Simulation summary

Formula	Space group	Method	Volume [A^3/atom]
orthorhombic Al₄PNSb₂	No. 38	PET-OMat-S (machine-learned potential)	21.6